Computed values

formula; case; theory; remark; result
the aqueous equilibrium [Mn(NH3)(H2O)6]²⁺ + NH3 ⇌ [Mn(NH3)2(H2O)4]²⁺ + 2 H2O; -; r2SCAN-D4/SMD//B3LYP-D4 with no outer waters; "the same calculation in ωB97M-V/SMD missed its lab check; the method's mean absolute error on like measurements is 8.8 log units"; log10 of the binding constant at 25 °C 7.6
formation of [Cu(CN)2(H2O)2]⁻ from [Cu(CN)(H2O)3] and CN⁻ in aqueous solution with release of H2O; ligand, in any protonation state: cyanide; ωB97M-V/SMD//B3LYP-D4 with no outer waters; "this method missed its lab check; the method's mean absolute error on like measurements is 8.1 log units"; "log10 of the binding constant at 25 °C 13.1; standard Gibbs energy of reaction at 25 °C -75.0 kJ/mol"